Computed values

When cubic Si(110) on trigonal SrMg2As2(0001), coincidence cell 2 is calculated with r2SCAN+rVV10 with HSE06 band edges, the valence band offset ΔE_v (positive if lower in SrMg2As2) is 0.210 eV and the conduction band offset ΔE_c (positive if lower in SrMg2As2) is -0.532 eV.
We ran r2SCAN+rVV10 on orthorhombic IrGe(001) with a cubic ScSb(100) overlayer and found that its work of separation W_sep is 1.53 J m⁻², its shortest nearest-neighbor distance across the interface is 2.63 Å and its contact potential difference is -0.419 eV.
We ran r2SCAN+rVV10 with HSE06 band edges on I-42d CuAlS2(110) on Fd-3m C(110) and found that its valence band offset ΔE_v (positive if lower in C) is 0.125 eV and its conduction band offset ΔE_c (positive if lower in C) is -2.04 eV.
When I41/a CaWO4(001) on Fm-3m SrTe(100) is calculated with r2SCAN+rVV10 with HSE06 band edges, the valence band offset ΔE_v (positive if lower in SrTe) is -4.20 eV and the conduction band offset ΔE_c (positive if lower in SrTe) is -0.814 eV.